Calculated properties

LAK with a full core hole on r2SCAN geometries predicts that an O atom (neighbours Ga at 1.83 Å (which has 4 O), Zn at 2.00 Å (4 O), Zn at 2.01 Å (4 O), Zn at 2.30 Å (5 O)) in amorphous Ga-Zn-O with Ga:Zn = 1:5 (defect-free quenched configuration #1, spectral broadening 1 eV, measured ZnO peak used as the energy calibration standard) (remark: such values missed their lab check; a learned potential made the glass) has an oxygen K-edge photoabsorption onset (defined by σ reaching 0.25 Mb) of 532.19 eV, an O K-edge XAS centroid (528–548 eV) of 538.35 eV, a 1st peak energy in O K-XANES (of 2 peaks) of 535.1 eV and an O K-edge XAS peak position (peak 2 of 2) of 539.4 eV.
r2SCAN with half a core hole predicts that an O atom (neighbours Ga at 1.82 Å (which has 4 O), In at 2.15 Å (6 O), In at 2.36 Å (6 O)) in amorphous multicomponent oxide with In, Ga and Zn cations in a mole ratio of 3:2:1 (defect-free quenched configuration #7, spectral broadening 1 eV, measured ZnO peak used as the energy calibration standard) (remark: such values missed their lab check; a learned potential made the glass) has an oxygen K-edge photoabsorption onset (defined by σ reaching 0.25 Mb) of 531.61 eV, an O K-edge XAS centroid (528–548 eV) of 538.27 eV, a 1st peak energy in O K-XANES (of 4 peaks) of 533.7 eV, an O K-edge XAS peak position (peak 2 of 4) of 536.6 eV, a hν at O K-edge XAS peak 3 of 4 of 539.1 eV and an energy of the 4th of 4 peaks in the oxygen K-edge X-ray absorption spectrum of 546.1 eV.
LAK with a full core hole on r2SCAN geometries predicts that an O atom (of a hydroxyl; neighbours In at 2.18 Å (which has 5 O), In at 2.18 Å (6 O), In at 2.39 Å (6 O); H at 0.976 Å; 0.98 Å from the defect) at interstitial H (charge +1; as a hydroxyl; nearest metals In at 2.5 Å, In at 2.6 Å, In at 2.7 Å, Ga at 2.8 Å and Ga at 2.8 Å) in amorphous In-Ga-O with In:Ga = 1:1 (broadening width 1 eV, energies corrected to reproduce the experimental peak in ZnO) (remark: such values missed their lab check; a learned potential made the glass; includes a lasting rearrangement of the glass) has an oxygen K-edge photoabsorption onset (defined by σ reaching 0.25 Mb) of 533.70 eV, an O K-edge XAS centroid (528–548 eV) of 539.23 eV, a 1st peak energy in O K-XANES (of 2 peaks) of 535.8 eV and an O K-edge XAS peak position (peak 2 of 2) of 539.5 eV.
r2SCAN with half a core hole gives an O atom (neighbours Zn at 1.89 Å (which has 4 O), Zn at 2.01 Å (4 O), In at 2.07 Å (5 O)) in reduced-density amorphous InGaZnO4 (ρ = 4.75 g cm⁻³) (defect-free quenched configuration #7, spectral broadening 1 eV, measured ZnO peak used as the energy calibration standard) (remark: such values missed their lab check; a learned potential made the glass) an oxygen K-edge photoabsorption onset (defined by σ reaching 0.25 Mb) of 531.01 eV, an O K-edge XAS centroid (528–548 eV) of 538.49 eV, a 1st peak energy in O K-XANES (of 2 peaks) of 534.3 eV and an O K-edge XAS peak position (peak 2 of 2) of 541.2 eV.
r2SCAN with half a core hole predicts that an O atom (neighbours In at 2.08 Å (which has 5 O), In at 2.18 Å (6 O), In at 2.18 Å (6 O), In at 2.25 Å (6 O)) in amorphous In-Ga oxide (In:Ga = 2:1) (defect-free, quenched sample 4, 1 eV broadening, energy scale calibrated to ZnO's measured peak) (remark: such values missed their lab check; a learned potential made the glass) has an oxygen K-edge photoabsorption onset (defined by σ reaching 0.25 Mb) of 532.07 eV, an O K-edge XAS centroid (528–548 eV) of 538.11 eV, a 1st peak energy in O K-XANES (of 2 peaks) of 534.2 eV and an O K-edge XAS peak position (peak 2 of 2) of 537.4 eV.
LAK with a full core hole on r2SCAN geometries predicts that an O atom (neighbours Ga at 1.79 Å (which has 4 O), Zn at 1.96 Å (4 O), Zn at 1.99 Å (4 O), Zn at 2.38 Å (5 O)) in amorphous Ga-Zn-O with Ga:Zn = 5:1 (defect-free quenched configuration #6, spectral broadening 1 eV, measured ZnO peak used as the energy calibration standard) (remark: such values missed their lab check; a learned potential made the glass) has an oxygen K-edge photoabsorption onset (defined by σ reaching 0.25 Mb) of 532.09 eV, an O K-edge XAS centroid (528–548 eV) of 538.45 eV and a photon energy hν of the single maximum in the O K-edge photoabsorption cross-section of 535.0 eV.
LAK with a full core hole on r2SCAN geometries predicts that the mean spectrum of 8 random O atoms in amorphous In-Ga-O with In:Ga = 1:5 (defect-free quenched configuration #3, spectral broadening 1 eV, measured ZnO peak used as the energy calibration standard) (remark: such values missed their lab check; a learned potential made the glass) has an oxygen K-edge photoabsorption onset (defined by σ reaching 0.25 Mb) of 532.54 eV, an O K-edge XAS centroid (528–548 eV) of 538.72 eV, a 1st peak energy in O K-XANES (of 2 peaks) of 534.5 eV and an O K-edge XAS peak position (peak 2 of 2) of 539.4 eV.
LAK with a full core hole on r2SCAN geometries gives an O atom (neighbours In at 2.14 Å (which has 5 O), In at 2.15 Å (6 O), In at 2.21 Å (5 O), In at 2.38 Å (6 O); 2.42 Å from the defect) at an O vacancy (charge 0; the missing O was bonded to 4 In; nearest metals In at 2.0 Å, In at 2.2 Å, In at 2.5 Å, In at 2.5 Å and In at 3.4 Å) in In2O3 in the amorphous phase (broadening width 1 eV, energies corrected to reproduce the experimental peak in ZnO) (remark: such values missed their lab check; a learned potential made the glass; it may ionize in a larger cell) an oxygen K-edge photoabsorption onset (defined by σ reaching 0.25 Mb) of 530.62 eV, an O K-edge XAS centroid (528–548 eV) of 538.20 eV, a 1st peak energy in O K-XANES (of 3 peaks) of 533.5 eV, an O K-edge XAS peak position (peak 2 of 3) of 535.5 eV and a hν at O K-edge XAS peak 3 of 3 of 539.3 eV.
r2SCAN with half a core hole predicts that an O atom (neighbours Zn at 1.89 Å (which has 4 O), In at 2.11 Å (6 O), In at 2.18 Å (6 O), In at 2.27 Å (6 O)) in amorphous In-Zn-O with In:Zn = 2:1 (defect-free quenched configuration #7, spectral broadening 1 eV, measured ZnO peak used as the energy calibration standard) (remark: such values missed their lab check; a learned potential made the glass) has an oxygen K-edge photoabsorption onset (defined by σ reaching 0.25 Mb) of 531.77 eV, an O K-edge XAS centroid (528–548 eV) of 538.80 eV, a 1st peak energy in O K-XANES (of 3 peaks) of 533.5 eV, an O K-edge XAS peak position (peak 2 of 3) of 538.6 eV and a hν at O K-edge XAS peak 3 of 3 of 542.7 eV.
r2SCAN with half a core hole gives an O atom (neighbours Ga at 1.86 Å (which has 4 O), Ga at 1.86 Å (4 O), Ga at 1.89 Å (4 O)) in amorphous Ga-Zn-O with Ga:Zn = 1:1 (defect-free quenched configuration #1, spectral broadening 1 eV, measured ZnO peak used as the energy calibration standard) (remark: such values missed their lab check; a learned potential made the glass) an oxygen K-edge photoabsorption onset (defined by σ reaching 0.25 Mb) of 533.46 eV, an O K-edge XAS centroid (528–548 eV) of 539.54 eV, a 1st peak energy in O K-XANES (of 2 peaks) of 538.6 eV and an O K-edge XAS peak position (peak 2 of 2) of 543.9 eV.
LAK with a full core hole on r2SCAN geometries gives an O atom (neighbours Ga at 1.89 Å (which has 4 O), Ga at 1.92 Å (4 O), Ga at 1.94 Å (4 O); 2.19 Å from the defect) at an O vacancy (charge +2; the missing O was bonded to 3 Ga; nearest metals Ga at 1.7 Å, Ga at 1.9 Å, Ga at 2.5 Å, Ga at 3.3 Å and Zn at 3.3 Å) in amorphous Ga-Zn-O with Ga:Zn = 2:1 (broadening width 1 eV, energies corrected to reproduce the experimental peak in ZnO) (remark: such values missed their lab check; a learned potential made the glass; includes a lasting rearrangement of the glass) an oxygen K-edge photoabsorption onset (defined by σ reaching 0.25 Mb) of 532.51 eV, an O K-edge XAS centroid (528–548 eV) of 538.71 eV, a 1st peak energy in O K-XANES (of 2 peaks) of 533.9 eV and an O K-edge XAS peak position (peak 2 of 2) of 540.4 eV.
r2SCAN with a full core hole gives an O atom (neighbours Zn at 2.01 Å (which has 5 O), Zn at 2.02 Å (4 O), Zn at 2.12 Å (4 O), In at 2.21 Å (5 O)) in amorphous In-Ga-Zn oxide (In:Ga:Zn = 5:1:6) (defect-free, quenched sample 7, 1 eV broadening, energy scale calibrated to ZnO's measured peak) (remark: such values missed their lab check; a learned potential made the glass) an oxygen K-edge photoabsorption onset (defined by σ reaching 0.25 Mb) of 531.49 eV, an O K-edge XAS centroid (528–548 eV) of 538.32 eV, a 1st peak energy in O K-XANES (of 2 peaks) of 533.8 eV and an O K-edge XAS peak position (peak 2 of 2) of 536.2 eV.
r2SCAN with a full core hole predicts that an O atom (neighbours Ga at 1.88 Å (which has 4 O), Zn at 2.14 Å (4 O), In at 2.14 Å (5 O), In at 2.18 Å (6 O); 2.6 Å from the defect) at an O vacancy (charge 0; the missing O was bonded to 2 In and 2 Zn; nearest metals Zn at 1.4 Å, Zn at 1.5 Å, In at 2.4 Å, In at 2.6 Å and Zn at 3.6 Å) in amorphous multicomponent oxide with In, Ga and Zn cations in a mole ratio of 3:1:1 (broadening width 1 eV, energies corrected to reproduce the experimental peak in ZnO) (remark: such values missed their lab check; a learned potential made the glass) has an oxygen K-edge photoabsorption onset (defined by σ reaching 0.25 Mb) of 532.22 eV, an O K-edge XAS centroid (528–548 eV) of 538.27 eV, a 1st peak energy in O K-XANES (of 2 peaks) of 534.7 eV and an O K-edge XAS peak position (peak 2 of 2) of 538.4 eV.
r2SCAN with half a core hole predicts that an O atom (neighbours Ga at 1.82 Å (which has 4 O), Ga at 1.96 Å (3 O), In at 2.10 Å (5 O); 2.35 Å from the defect) at an O vacancy (charge 0; the missing O was bonded to 1 In and 2 Ga; nearest metals Ga at 1.5 Å, In at 1.9 Å, Ga at 2.4 Å, In at 3.2 Å and Ga at 3.6 Å) in amorphous In-Ga-O with In:Ga = 1:2 (broadening width 1 eV, energies corrected to reproduce the experimental peak in ZnO) (remark: such values missed their lab check; a learned potential made the glass) has an oxygen K-edge photoabsorption onset (defined by σ reaching 0.25 Mb) of 531.93 eV, an O K-edge XAS centroid (528–548 eV) of 538.75 eV, a 1st peak energy in O K-XANES (of 3 peaks) of 533.6 eV, an O K-edge XAS peak position (peak 2 of 3) of 537.6 eV and a hν at O K-edge XAS peak 3 of 3 of 545.8 eV.
LAK with a full core hole on r2SCAN geometries gives an O atom (of a hydroxyl; neighbours Ga at 1.88 Å (which has 4 O), In at 2.15 Å (6 O); H at 0.975 Å; 0.98 Å from the defect) at interstitial H (charge +1; as a hydroxyl; nearest metals Ga at 2.4 Å, Ga at 2.6 Å, In at 2.7 Å, Ga at 2.8 Å and Ga at 3.0 Å) in amorphous multicomponent oxide with In, Ga and Zn cations in a mole ratio of 2:3:1 (broadening width 1 eV, energies corrected to reproduce the experimental peak in ZnO) (remark: such values missed their lab check; a learned potential made the glass) an oxygen K-edge photoabsorption onset (defined by σ reaching 0.25 Mb) of 534.33 eV, an O K-edge XAS centroid (528–548 eV) of 539.27 eV and a photon energy hν of the single maximum in the O K-edge photoabsorption cross-section of 536.2 eV.